Simulation summary

## CuAu6Ga2 in P-62m
r²SCAN results
shear modulus μ: 23 GPa
Young's modulus E: 65 GPa

## CsMg4Al8P3Te12 in I-4
r²SCAN results
shear modulus μ: 19 GPa
Young's modulus E: 48 GPa

## NaNi2AlO6 in P2/m
r2SCAN+U+rVV10 results
shear modulus μ: 48 GPa
Young's modulus E: 118 GPa

## Y5GaS4 in Cmcm
GGA-PBEsol results
shear modulus μ: 44 GPa
Young's modulus E: 114 GPa